First-principles data

formula; space group; system; functional; remark; result; experimental value
Cu8Al; -; (100) film, ~8 Å slab cut parallel to {110} of the cubic parent structure, with Co occupying the outermost Cu sites; DFT (PBEsol); -; "mean distance to the nearest neighbour 2.424 Å; height between the outermost atoms 6.042 Å; distance from a replaced site to the nearest atom of the rest of the film 2.397 Å"; -
Y3LuCu4C4; I-42m; -; hybrid DFT (HSE06); -; formation energy -0.2 eV per atom; -
TaPt; P4/mmm; (110)-oriented surface, d_slab = 17.8 Å; hybrid DFT (HSE06); -; theoretical band gap 0.0 eV; bulk TaPt (phase not stated): band gap = 0 eV (a metal, no gap)
V3W3Mo; P-1; (010) surface, 12.6 Å film; DFT (LDA); doubtful: it includes the strain energy of another functional's geometry; surface energy 3.8 J/m²; -
Co4P4Te3Se; Pc; -; HSEsol; -; electron effective mass 1.04 electron masses; -
LaPdAuSn2; P21/m; -; DFT (r2SCAN); -; volume 23 Å³ per atom; -
SnGeBi4Te8; Cm; sheet, 1-layer; HSE06@PBE; -; theoretical smallest direct gap 0.785 eV; -
MgCdZn6O8; Pm; N substitutional on O (NO) (site 5 of 8), sublattice concentration 1/16; DFT (LDA); doubtful: it includes the strain energy of another functional's geometry; substitution energy 4.5 eV; -
Ru2RhCo3Al6; P1; Ga substitutional on Co (GaCo) (site 1 of 3), sublattice concentration 1/9; r2SCAN+rVV10; doubtful: it includes the strain energy of another functional's geometry; substitution energy 0.9 eV; -
Mg2Ru2Sn; P4/mbm; (100)-oriented surface, d_slab = 13.2 Å; hybrid DFT (HSE06); doubtful: it includes the strain energy of another functional's geometry; surface energy 1.5 J/m²; -
Hf2Zr2Ta3NbSn4; C2; -; optPBE-vdW; doubtful: the cell and its end members may not have kept one structure; energy of mixing from HfZrNb2Sn2 and HfZrTa2Sn2 in the I4mm structure -0.045 meV/atom; -
Ir2ZnAl; P4/mmm; neutral missing Ir atom (VIr), supercell size: 32 atoms; r2SCAN+D3(BJ)-ATM; -; density of states within about 0.4 eV of the Fermi level 0.317 states/eV per atom; -